Calculated properties

Calculations on the reaction O-H* + Al(acac)3 → O-Al(acac)2* + Hacac (first ligand exchange) on (101) face of α-cristobalite (SiO₂) bearing 4.9 single silanols (≡Si–OH) per square nanometre (periodic cell with a 1.63 nm² cross section) with r2SCAN+rVV10 yield a length of the new Al-O bond in the product of 1.74 Å.

Calculations on Si on La's site next to interstitial O in hexagonal La2O3 in P-3m1 (charge 0, spin 1/2, about C1 symmetry, nucleus: La with 8 O at 2.40 to 2.80 Å, 2.79 Å from the atom with the most spin, mean of 2 alike) with r2SCAN on HSE06 geometries (remark: this charge is never the stable one; the isotropic part lacks core polarization) yield an isotropic ¹³⁹La hyperfine coupling a of -19.2 MHz and an axial ¹³⁹La hyperfine coupling b (A∥ = a + 2b) of -1.48 MHz.

Calculations on a Br atom occupying a F lattice site (Br_F) in rutile MgF₂ in P4₂/mnm with DD-RSH-CAM (remark: the carriers may be the host's own; a charge may not be stable; the host's gap may be too wide) yield a transition level above valence band (+4/+2) of 3.73 eV and a transition level below conduction band (+4/+2) of 10.48 eV.

With r2SCAN+rVV10 on r2SCAN geometries, we obtain for an extra Ni atom in amorphous Ga2O3 (charge +2, mean over cells) (remark: not checked against measurements; a learned potential made the glass) a barrier to migrate 10 Å from its lowest site of 2.61 eV.

Calculations on a Mo atom (in Cl2MoO2; bonded to 2 O and 2 Cl, and to Ge of the surface) of reacted MoO2Cl2 (inserted into a surface Ge-Ge bond) on 2×1-reconstructed Ge(100) slab with both atoms of every dimer singly H-terminated (surface coverage 0.78 nm⁻²) with PBEsol ΔSCF on r2SCAN+rVV10 geometries (remark: not checked against measurements; other products may be lower; less sure, as electrons probably drifted into a level that the hole pulls down; less sure for a transition metal in a compound) yield a core-level Mo 3d5/2 binding-energy shift (relative to Mo bonded to 2 O and 2 Cl in gaseous MoO2Cl2) of -3.83 eV.

Calculations on an O atom (bonded to 4 In at 2.12 to 2.58 Å) in a-In-Ga-O (cation ratio In:Ga = 3:1) (quenched structure 5, no defects) with r2SCAN (remark: such values missed their lab check; a learned potential made the glass) yield a quadrupole coupling C_Q of ¹⁷O of 6.65 MHz and a field-gradient asymmetry η of 0.68.

Calculations on the reaction chd* → cyclo[CH₂CHCHCHCHCH]* + H* on Ir(111) precovered with 5.8 CO per nm² (1.03 nm² cell, chd: 1,3-cyclohexadiene) with optB88-vdW//rev-vdW-DF2 (remark: the same calculation in rev-vdW-DF2 missed its lab check on clean surfaces' barriers; the layer rearranges into a higher form than its reference, and a lower one may exist; any barrier to entering the layer is left out) yield an energy of the transition state relative to the gas-phase reactant of -1.03 eV.

With HSE06 ΔSCF on r2SCAN geometries, we obtain for an O atom (neighbours Zn at 1.92 Å (which has 5 O), Zn at 1.94 Å (4 O), In at 2.15 Å (4 O); 3.05 Å from the defect) at an O vacancy holding one H (charge +1; as H on metal; the missing O was bonded to 3 In; nearest metals In at 1.7 Å, In at 2.0 Å, In at 3.3 Å, Zn at 3.5 Å and In at 3.6 Å) in amorphous In-Zn oxide (In:Zn = 2:1) (remark: not checked against measurements; a learned potential made the glass; includes a lasting rearrangement of the glass; without the cell's charged background, about 0.2 eV higher per unit of positive charge) a core-level O 1s binding-energy shift (relative to its element's mean in the defect-free film) of -0.61 eV.

With ωB97M-V/C-PCM//B3LYP-D4, we obtain for the aqueous cleavage of the Si-Si bond of SiH(OH)-Si on an edge of a ten-atom silicon cage capped with H, as on a (100) face (a cluster model of silicon), by HF₂⁻ with NH₄⁺ (3 more waters included explicitly, 1 mol dm⁻³ etchant with its components already associated, proceeds associatively) (remark: this method missed its lab check) a Gibbs energy of the reactant complex relative to the separated reactants (25 °C) of 26.1 kJ/mol, a Gibbs energy of the first transition state relative to the separated reactants (Si-F forms and 2 H transfers, 25 °C) of 58.3 kJ/mol, a Gibbs energy of the first intermediate relative to the separated reactants (adduct, 25 °C) of 44.6 kJ/mol, a Gibbs energy of the second transition state relative to the separated reactants (Si-Si breaks, 25 °C) of 65.5 kJ/mol, a Gibbs energy of the second intermediate relative to the separated reactants (with the bond broken and a new group on the center, 25 °C) of 51.1 kJ/mol and a Gibbs energy of the third transition state relative to the separated reactants (2 H transfers, 25 °C) of 57.6 kJ/mol.

Calculations on a Fe atom occupying a Ge lattice site (Fe_Ge) in zinc-blende GeSi in F4̄3m with r2SCAN with HSE06 band edges (remark: this method missed its lab check on levels) yield a zero phonon line (hole capture at charge -1) of 0.58 eV.

Calculations on the 10-cation-layer free-standing (110) slab of NaCl-type AlN (Fm-3m) (2×2 surface unit cell, area 46 Å², H₂O adsorbed on both sides, 2 on each) with r2SCAN on r2SCAN+rVV10 geometries (remark: not checked against measurements) yield an energy relative to the bulk wurtzite (P63mc) phase and free H2O at 0 K of 374.2 meV per cation and an energy of the crystal that it was cut from relative to the bulk wurtzite (P63mc) phase of 331.0 meV per cation.

Calculations on the second transition state in the aqueous oxidation of the Ge-Si bond of GeH2(OH)-SiH3 (a cluster model of SiGe) by peracetic acid with HF (3 further explicit waters, etchant at 1 mol/L, its parts already together, multistep oxidation; at this point: Ge-O forms, Ge-Si breaks, O-O breaks and 3 H transfers) with B3LYP-D4/C-PCM yield a Ge-Si distance (bond to the leaving group) of 2.483 Å, a magnitude of the imaginary frequency of 485 cm-1, a Ge-O distance (forming bond) of 2.659 Å and an angle between the forming bond and the bond to the leaving group of 41 degrees.

With PBE0-D3(BJ)//ωB97X-D3(BJ), we obtain for the gas-phase abstraction SiH(N(CH3)2)3 + NH2 → SiH(N(CH2)(CH3))(N(CH3)2)2 + NH3 (remark: the same calculation in ωB97M-V missed its lab check on activation energies) an activation enthalpy at 298 K (from separated reactants, doublet path) of -8.4 kJ/mol.

With rev-vdW-DF2, we obtain for SiClN(C(CH3)(NCH(CH3)2))(CH(CH3)2) adsorbed on Ni/Si-terminated NiSi(010) (axes b < a < c) (remark: this method missed its lab check) a formation energy (against CH4(g), NH3(g), SiH4(g), HCl(g) and H2(g)) of 3.37 eV.

With LAK on r2SCAN geometries, we obtain for an O atom (bonded to 3 Ga; 2.92 Å from the defect) at an O vacancy (charge 0; the missing O was bonded to 3 Ga; nearest metals Ga at 1.7 Å, Ga at 1.7 Å, Ga at 2.1 Å, Ga at 3.1 Å and Ga at 3.2 Å) in Ga₂O₃ with an amorphous structure (remark: such values missed their lab check; a learned potential made the glass; the sign means little, as η is near 1) a quadrupole coupling C_Q of ¹⁷O of -4.92 MHz.

Calculations on gaseous Co(CO)2(NO)(py) (name: dicarbonyl(nitrosyl)(pyridine)cobalt) with binary-encounter-Bethe (BEB) theory on Hartree-Fock orbitals with an ωB97M-V threshold (remark: not checked against measurements; its ionization threshold is unsure; spin-contaminated) yield a total electron-impact ionization cross section at 8 eV of 0.195 Å², a total electron-impact ionization cross section at 10 eV of 0.605 Å², a total electron-impact ionization cross section at 12 eV of 1.17 Å², a total electron-impact ionization cross section at 15 eV of 2.49 Å², a total electron-impact ionization cross section at 20 eV of 5.60 Å² and a total electron-impact ionization cross section at 30 eV of 12.0 Å².